Calculated properties

ionization of [Ge(C2O4)(OH)2(H2O)2] in water to its conjugate base [Ge(C2O4)(OH)3(H2O)]⁻ and H⁺, ligand, in any protonation state: oxalate by ωB97M-V/SMD//B3LYP-D4 with no outer waters and a literature proton hydration energy (remark: this method missed its lab check; the method's mean absolute error on like measurements is 4.1 log units) => pKa at 25 °C -4.6, standard Gibbs energy of reaction at 25 °C -26.4 kJ/mol
niobium carbide (NbC) in Fm-3m, no. 225, (111) surface, 15.5 Å slab cleaved between layers 1.29 Å apart to expose C and Nb on opposite faces, positions optimized in the 1×1 cell, carbon lying 2.46 Å below the highest atom of the carbon face by r2SCAN => outward displacement from the bulk site -0.07 Å, lateral displacement from the bulk site 0.00 Å, Bader charge -1.72 e, shortest C-Nb distance 2.171 Å
gaseous CoS, name: cobalt monosulfide by CCSD(T)//ωB97X-D3(BJ) (remark: not checked against measurements; a ground state's spin is unsure) => adiabatic electron affinity 1.65 eV, anion vertical detachment energy 1.76 eV
Y–Sn pair (neutral atoms, isolated), lowest-lying state found, central collision (b = 0), energy in the centre-of-mass frame by scalar-relativistic r²SCAN (remark: not checked against measurements) => distance of closest approach (at 1 eV) 2.133 Å, distance of closest approach (at 3 eV) 2.013 Å, distance of closest approach (at 10 eV) 1.789 Å, distance of closest approach (at 30 eV) 1.527 Å, distance of closest approach (at 100 eV) 1.213 Å, distance of closest approach (at 300 eV) 0.942 Å
V_O+H complex in a-GaZnO with Ga:Zn = 1:5, q = -1, H–Zn = 1.67 Å, H–Ga = 1.79 Å, nearest O at 2.55 Å from H by r2SCAN (remark: a learned potential made the glass; this method's wavenumbers just missed their lab check) => highest harmonic wavenumber of H 1499 cm-1, Bader charge of H -0.44 e
O_i in a-In-Ga-Zn-O (In:Ga:Zn = 3:2:1), at a site where it rests at charge 0 as a peroxide ion, with O bonded to Ga at 1.97 Å, Ga at 2.02 Å, Zn at 2.15 Å, and O bonded to In at 2.18 Å, Zn at 2.24 Å by DD-PBE0 (remark: a learned potential made the glass; not checked against measurements, and a related check on crystals missed; one site in one model) => transition level below conduction band (0/-2) 1.07 eV, transition level above valence band (0/-2) 2.18 eV
gaseous CoCp, name: (cyclopentadienyl)cobalt by PBE0-D3(BJ)//ωB97X-D3(BJ) (remark: not checked against measurements; a structure keeps a stray imaginary mode) => adiabatic electron affinity 0.80 eV, anion vertical detachment energy 0.83 eV
silver (Ag) in Fm-3m, no. 225, Os substituting for Ag at the unstable stacking fault for 1/6[11-2] slip on (111) by r2SCAN (remark: not checked against measurements) => segregation energy (on the site nearest the fault plane, negative if bound) 0.092 eV, segregation energy (on the lowest site near the fault, negative if bound) 0.001 eV, change in the fault energy per 1% of sites (estimated for a dilute random solution) 4.3 mJ/m²
methylated amorphous SiO2 with 2.8 Si-CH3/nm² and 1.4 OH/nm² (model of SiOCH), reaction Co(CO)3(NO) → Co(CO)2(NO)* + CO, 1.45 nm² supercell by r²SCAN+rVV10 (remark: one patch of a glass that a learned potential made; the slab may have a lower form) => Bader charge of the reacting O atom at the transition state -1.45 e, Bader charge of the reacting Co atom at the transition state 0.81 e, Bader charge of the reacting C atom at the transition state 1.11 e
amorphous In-Ga-Zn oxide (In:Ga:Zn = 2:1:3), O atom (bonded to 1 In and 3 Zn; 3.28 Å from the defect) at interstitial H (charge +1; as a hydroxyl; nearest metals Zn at 2.3 Å, In at 2.3 Å, Zn at 2.4 Å, Ga at 2.7 Å and Zn at 3.0 Å) by HSE06 on r²SCAN geometries (remark: such values missed their lab check; a learned potential made the glass) => quadrupole coupling C_Q of ¹⁷O -2.68 MHz
Ti at the Σ3(111)[1-10] coherent twin boundary in fcc Cu, replacing Cu, 1.51 solute atoms per nm² by PBEsol + Landauer transport (remark: the same calculation in r2SCAN missed its lab check on pure metals' clean boundaries; the solute hardly binds there; the solute's site lies off the boundary plane; may not be converged) => specific resistance added to the clean boundary's 0.254 fΩ m², specific resistance 0.280 fΩ m², mean electron reflection probability 23.8 %, Landauer conductance per area 0.8498 ×10¹⁵ S/m²
c-Si (Fd-3m) at a substitutional Sb doping level of 7.7×10²⁰ cm⁻³ (atomic fraction 1.56%), periodic dopants in the neutral charge state, lattice vectors of the r2SCAN-relaxed undoped host, spin-orbit effects omitted by LAK on r²SCAN geometries (remark: the same calculation in HSE06 missed its lab check) => Fermi level above the valence band edge 1.341 eV, optical effective mass of the electrons 0.376 m_e, unscreened plasma energy 1.69 eV
dangling bond of Si3≡Si• type near the Si(001)/SiO2 interface, 0.8 Å on the silicon side of interface no. 2 by HSE06 (remark: one site in one model; this method failed its lab check) => transition level above valence band of Si (0/-1) 0.82 eV
gaseous SiCl2I, name: dichloroiodosilyl radical by ωB97M-V//ωB97X-D3(BJ) => change in the cation's energy on relaxing from the neutral's geometry -1.11 eV, change in the anion's energy on relaxing from the neutral's geometry -1.00 eV
amorphous Al2O3 surface with an OH density of 7.2 nm⁻², reaction Mo(CO)6 → Mo(CO)5* + CO at a full inhibitor layer of hexanethiol (bound by HexSH + OH* → C6H13S* + H2O; 4.5 per nm²), less one molecule per cell,, supercell area 1.11 nm², p_gas = 10 Pa by transition-state theory on HSE06-D3(BJ)//r²SCAN+rVV10 (remark: not checked against measurements; from a constrained structure, not a true saddle; one patch of a glass that a learned potential made; the slab has a lower form; with estimated vibrations) => log10 of the net rate per site in s⁻¹, ignoring competing reactions (150 °C) -26.5, log10 of the net rate per site in s⁻¹, ignoring competing reactions (250 °C) -21.5, log10 of the net rate per site in s⁻¹, ignoring competing reactions (350 °C) -18.1
Si-doped, O-deficient polar orthorhombic Pca2_1 Hf0.5Zr0.5O2 with Si on 6.25% of cation sites and uncompensated vacancies on 1.56% of O sites, cell and ions relaxed to zero stress, single Hf15Zr15Si2O63 SQS cell, single-domain state, 1 along the long axis, 3 along P measured from the fluorite phase by HSE06 (remark: not checked against measurements; the polar phase is strongly distorted) => elastic constant C44 79 GPa, elastic constant C55 7 GPa, elastic constant C66 87 GPa
bare W(110), MoCl5 adsorbed on a full inhibitor layer of acetylacetone (enol) (bound by Hacac → C5H7O2* + ½ H2; 2.7 per nm²), 1.48 nm² cell by rev-vdW-DF2//r²SCAN+rVV10 (remark: not checked against measurements; the inhibitors move aside, over an unknown barrier) => molecular adsorption energy (negative if bound) -1.18 eV
CCHCHCO* dissociation into CHCHC* and CO* on Ir(211) by r²SCAN+rVV10//rev-vdW-DF2 (remark: the same calculation in rev-vdW-DF2 missed its lab check) => activation barrier from the adsorbed reactant 0.17 eV
reaction Ti(CH3CH(CH2)O)(CH3CH(CH3)O)* → Ti(CH3CH(CH3)O)* + CH3CH(CH2)O* on Si/Ti-terminated C54-TiSi2(131) (axes a < b < c) by rev-vdW-DF2 (remark: this method puts whole depositions too far uphill) => reaction energy (each species adsorbed separately) 0.86 eV
3C-silicon carbide, Pb at the Si position (PbSi), with 1 × 10²⁰ cm⁻³ of charge-neutral defects by HSE06 (partly with r²SCAN force constants) + T-matrix and Boltzmann transport (remark: the same calculation in r2SCAN missed its lab check; from a small supercell, whose images affect the defect strongly) => lattice thermal conductivity at 300 K (with only the defect's mass change) 174 W/(m K), lattice thermal conductivity at 300 K (with only the defect's force-constant change) 382 W/(m K)
F–Pb pair (neutral atoms, isolated), lowest state found, V(r)/(Z_1Z_2e²/4πε_0r) by scalar-relativistic r²SCAN (remark: not checked against measurements; lacks spin-orbit coupling, which matters here) => screening function (0.9 Å apart) 0.0121, screening function (1 Å apart) 0.00843, screening function (1.1 Å apart) 0.00576, screening function (1.2 Å apart) 0.00369, screening function (1.3 Å apart) 0.00219, screening function (1.4 Å apart) 0.00114
a-InGaZnO4 (cooling rate 270 K/ps), O atom (bonded to 2 In, 1 Ga and 1 Zn; 3.04 Å from the defect) at an O vacancy holding one H (charge -1; as H on metal; the missing O was bonded to 2 In and 1 Ga; nearest metals Zn at 1.7 Å, In at 2.0 Å, In at 2.5 Å, Zn at 3.0 Å and Ga at 3.5 Å) by r2SCAN (remark: such values missed their lab check; a learned potential made the glass; it may ionize in a larger cell; metals trap two of the electrons, and in HSE06 such forms are almost never as stable as charge +1) => quadrupole coupling C_Q of ¹⁷O 1.63 MHz, field-gradient asymmetry η 0.38
Zn(C2H5)2 on Ni(111) by detailed balance with unit sticking on rev-vdW-DF2 (remark: this method missed its lab check on binding energies; some starts fell apart, so it may be short-lived) => log10 of the desorption rate constant in s⁻¹ (200 °C) 4.7, log10 of the desorption rate constant in s⁻¹ (300 °C) 6.7, log10 of the desorption rate constant in s⁻¹ (400 °C) 8.2
a-SiN:H with 20 at.% H (Si44N62H26 model), reaction Si-N + H2S → Si-SH + H-N of one molecule with one Si-N bond, cleavage of one typical 1.77 Å bond between the attacked Si (bonded to 1 H, 3 N) and N (bonded to 3 Si, at 106° and 126° to the cleaved bond) by r²SCAN+rVV10 (remark: barely checked against measurements; the glass is a bond-switching model; other bonds change too; probably about 0.2 eV too low, to judge by coupled cluster on molecules; the highest of 2 saddles; a higher saddle may lie on the way) => transition-state energy (relative to the free gas and the empty glass) 2.29 eV, activation barrier (from the molecule's lowest state beside the bond) 0.97 eV
Ti(NH)I* + H* → Ti(NH)* + HI* step on the (100) surface of TiN with mixed N/Ti termination by harmonic transition-state theory on r²SCAN+rVV10//rev-vdW-DF2 (remark: the same calculation in rev-vdW-DF2 missed its lab check on barriers; no saddle, and the path may rise further) => log10 of the forward rate constant in s⁻¹ (200 °C, per site at unit coverages) -18.2, log10 of the forward rate constant in s⁻¹ (300 °C, per site at unit coverages) -12.4, log10 of the forward rate constant in s⁻¹ (400 °C, per site at unit coverages) -8.4, log10 of the backward rate constant in s⁻¹ (300 °C, per site at unit coverages) 13.1
H_i in a-In-Ga-Zn-O (In:Ga:Zn = 4:1:1), S4 (174-atom structural model) by HSE06 (relaxed in HSE06) + transition-state theory with r²SCAN prefactors (remark: a learned potential made the glass; the activation energy is too high, to judge by measurements) => activation energy of the defect's diffusivity (charge +1, 100 to 400 °C) 1.41 eV, log10 of the diffusivity's Arrhenius prefactor in cm²/s (charge +1, 100 to 400 °C) -0.3
Mg single atom on free-standing 1L h-BN with a 5-7-7-5 Stone-Wales defect, saddle-point geometry for through-sheet diffusion by r²SCAN+rVV10 (remark: the atom heals the defect) => height above the sheet's mid-plane -3.63 Å, Bader charge of Mg 0.06 e, Hirshfeld moment of Mg 0.00 μB, net spin moment 0 μB, shortest Mg-N distance 3.65 Å, shortest Mg-B distance 3.84 Å
gas-phase DEA reaction FeCl2(CO)4 + e⁻ → FeCl(CO)4⁻ + Cl by B2GP-PLYP-D3(BJ)//ωB97X-D3(BJ) (remark: not checked against measurements; the double hybrid and the other functionals disagree) => thermochemical threshold energy at 0 K -2.14 eV
single gas-phase pair of neutral Tc atoms, lowest electronic state found, classical scattering, repulsive part of the potential, vs. center-of-mass energy by scalar-relativistic r²SCAN (remark: not checked against measurements) => momentum-transfer cross section (at 100 eV) 4.35 Å², momentum-transfer cross section (at 300 eV) 2.96 Å², momentum-transfer cross section (at 1000 eV) 1.76 Å², momentum-transfer cross section (at 3000 eV) 0.942 Å²
In substituting for one Al atom at a depth of 4.1 Å in Al/Co-terminated CoAl(110) by rev-vdW-DF2 (remark: this method missed its lab check on pure metals) => substitution energy (In taken from gaseous InH3 minus 3/2 H2, Al returned to solid Al) 0.06 eV
clean (0001) surface of ruthenium, trichloro(cyclopentadienyl)hafnium adsorbed on a full inhibitor layer of aniline (bound by aniline → C6H6N* + ½ H2; 1.9 per nm²), 1.57 nm² supercell by transition-state theory on rev-vdW-DF2//r²SCAN+rVV10 (remark: not checked against measurements; with estimated vibrations) => Arrhenius activation energy of molecular desorption (250 °C) 2.11 eV, log10 of the rate constant of molecular desorption in s⁻¹ (150 °C) -6.0, log10 of the rate constant of molecular desorption in s⁻¹ (250 °C) -1.2, log10 of the rate constant of molecular desorption in s⁻¹ (350 °C) 2.0
the product complex of the gas-phase silylation Al(CH3)2Cl + SiHCl3 → Al(SiCl3)(CH3)2 + HCl, singlet by PW6B95-D3(BJ)//ωB97X-D3(BJ) (remark: not checked against measurements) => enthalpy at 298 K relative to the separated reactants 108.7 kJ/mol